First-principles data

Calculations on CsDyO2 [R-3m, #166] with SevenNet-0 (machine-learned potential) yield a formation energy from the elements of -2.7 eV/atom.
With PET-MAD-S 1.6+D3(BJ) (machine-learned potential), we obtain for LiGaS2 (lithium thiogallate) [I-42d, #122] a lowest ω_opt(Γ) (< 0 if imaginary) of 119.3 cm⁻¹.
Calculations on BaNdO5V2 [P4/mmm, #123] with PBEsol+SOC yield a maximum spin magnetic moment on a single atom of 2.897 μ_B and a largest magnitude of the atomic orbital moment μ_L of 1.792 μ_B.
Calculations on Cs2F6Fe [P-3m1, #164] (spin-unpolarized) with DFT (r2SCAN) yield a density of states within about 0.4 eV of the Fermi energy of 0.927 states/eV per atom.
Calculations on F4O2TeTl2 [I4/m, #87] with DD-r²SCANH yield a calculated E_g^dir of 5.646 eV.
With TASK, we obtain for Ge3Hf4Sn [Cmm2, #35] a density of states within about 0.2 eV of the Fermi energy of 0.474 states/eV per atom.
Calculations on S2Se2Te2Zr3 [P3m1, #156] with r²SCAN+D3(BJ) yield a ρ_calc of 5.266 g cm⁻³, a mean nearest-neighbour distance of 2.679 Å, a cell parameter a of 3.804 Å, a unit-cell parameter c of 18.90 Å and an average Zr-site bond length (6 nearest neighbors) of 2.720 Å.
With hybrid DFT (HSE06), we obtain for Co2Ga2Se5 [P-3m1, #164] (external pressure of 4.5 GPa) a spin polarisation of the electronic states near the Fermi level of 100 % and a maximum spin magnetic moment on a single atom of 1.360 μ_B.
With DFT (PBEsol), we obtain for AsBaF [Cmcm, #63] a lowest ω_opt(Γ) (< 0 if imaginary) of 78.09 cm⁻¹.
Calculations on AlAs3BGa [Cm, #8] with MS0 yield a m_h* (harmonic average over directions) of 0.213 m_e.
With vdW-DF, we obtain for CdLaPS [R-3m, #166] a V/N of 27 Å³/atom.
With DFT (r2SCAN), we obtain for Cu4IrTa [F-43m, #216] a density of states within about 0.2 eV of the Fermi energy of 0.204 states/eV per atom, a G_Hill of 99.03 GPa, an aggregate Young's modulus Y (VRH) of 260.4 GPa, a c11 of 386.1 GPa, a c12 of 158.6 GPa and a c44 of 90.27 GPa.
With DFT (r2SCAN), we obtain for Co3In2 [P-3m1, #164] a c13 of 72.81 GPa, a c33 of 176.6 GPa, a c44 of 65.90 GPa, a maximum spin magnetic moment on a single atom of 2.113 μ_B, a ν_H of 0.315 and a v_L (polycrystal) of 4.540 km s⁻¹.
Calculations on Hf3N2Ti [Amm2, #38] (biaxially strained by -1% in the (001) plane) with hybrid DFT (HSE06) yield a calculated VBM–CBM gap of 0.0 eV.
Calculations on BiCa2HfO6 [C2/m, #12] with DFT (r2SCAN) yield a ρ_calc of 6.771 g cm⁻³, a mean nearest-neighbour distance of 2.136 Å, a cell parameter a of 9.949 Å, a lattice constant b of 5.853 Å, a unit-cell parameter c of 5.762 Å and a β (conventional cell) of 124.5 degrees.
Calculations on PoSbBr [P3m1] with PET-MAD-S 1.6+D3(BJ) (machine-learned potential) yield a c44 of 16.49 GPa and a ν_H of 0.302.
With LAK, we obtain for hexagonal lanthanum oxide [P-3m1, #164] (+2% [11-20] uniaxial strain, lateral dimensions fixed) a calculated VBM–CBM gap of 4.2 eV. Measurements on unstrained La2O3 (P-3m1) find a band gap of 5.5 eV.
With DFT (PBEsol), we obtain for Br6FeK2Na [Fm-3m, #225] (remark: not the ground state) a calculated VBM–CBM gap of 0.3 eV.
With HSE06+D3, we obtain for S4TiZr [P2/m, #10] (biaxially strained by +1.5% in the (100) plane) a cell parameter a of 5.874 Å, a lattice constant b of 3.583 Å, a unit-cell parameter c of 6.207 Å, a ρ_calc of 3.398 g cm⁻³, a mean nearest-neighbour distance of 2.458 Å and a d_min(Ti–first shell) of 2.435 Å.
Calculations on Pt3S3Se2Te [Cm, #8] (biaxially strained by -0.8% in the (001) plane) with DFT (PBEsol) yield a V/N of 20 Å³/atom.
Calculations on MnNiSi [P63/mmc, #194] (external pressure of 3 GPa) with DFT (LDA) yield a V/N of 11 Å³/atom.
Calculations on Be2Hg2MgTe5 [R3m, #160] (external pressure of 4 GPa) with DFT (PBEsol) yield a m_e* of 0.10 m_e.
Calculations on CoY [Cmcm, #63] with rev-vdW-DF2 yield a density of states within about 0.2 eV of the Fermi energy of 1.020 states/eV per atom and an average v_F of 1.658 10⁵ m/s.
Calculations on Co2NiPt4Ru [P2/m, #10] with PET-OMat-S (machine-learned potential) (remark: without LO-TO splitting) yield a highest-frequency Γ mode without LO–TO splitting of 233 cm⁻¹.
With hybrid DFT (HSE06), we obtain for AgMnS4Ti [Imma, #74] (biaxially strained by -1.5% in the (001) plane) a net magnetization of 0.0 μB/atom.
Calculations on AgMnS2 [R3m, #160] with DFT (PBEsol) yield an orbital moment m_orb of the most strongly magnetic element of 0.014 μ_B.
With SevenNet-0 (machine-learned potential), we obtain for AgIn3NiRh [Amm2, #38] (biaxially strained by +2% in the (001) plane) a strain energy E_s of 4.466 meV/atom and an average in-plane stress (σ_xx + σ_yy)/2 (tensile > 0) of 1.924 GPa.
With hybrid DFT (HSE06), we obtain for Sr2RhCoSi2 [P-4m2] (remark: doubtful: it includes the strain energy of another functional's geometry) a formation energy from the elements of -0.6 eV/atom.
Calculations on InBiSe2 [R3m] (+1% uniaxial strain along [1-100]) with rSCAN yield a m_e* of 0.22 m_e.
Calculations on a nanosheet of NbS2 (niobium disulfide) (-1% in-plane uniaxial strain perpendicular to the shortest lattice vector) with DFT (r2SCAN) yield an E_vac − E_F of 5.4 eV.
Calculations on Ga4AlInN6 [Cmmm] with PBEsol+D3 (remark: doubtful: the gap is so narrow that the bands may be crossed or inverted) yield a calculated VBM–CBM gap of 0.1 eV.
With SOGGA, we obtain for AsBaK [F-43m, #216] a formation energy from the elements of -0.7 eV/atom.